Ag3Al4 [R3m], (11-20) surface, 5.8 Å film by GGA-PBE → work function 3.97 eV
Hg2K (110) surface [Imma], 9.0 Å film by revPBE (remark: doubtful) → density of states within about 0.2 eV of the Fermi level 0.333 states/eV per atom